Relaxed structures from a DFT study of the gas-phase ligand exchange NbHF4 + SiH4 → NbH2F3 + SiH3F

They can include metastable forms and fragments. Learned potentials proposed many of the starting structures.

The products' complex (4 F, 5 H, 1 Nb and 1 Si atoms, singlet), relaxed in ωB97X-D3(BJ):
11
pbc="F F F"
Nb 0.472 -0.287 1.403
F -1.182 -0.281 -0.287
F 0.094 -2.078 1.131
F -0.423 1.319 1.642
F 0.967 -0.449 3.222
H 2.157 -0.057 1.338
Si -0.868 0.319 -1.791
H -0.35 1.689 -1.627
H -2.183 0.305 -2.466
H 1.224 0.115 -0.126
H 0.09 -0.596 -2.438
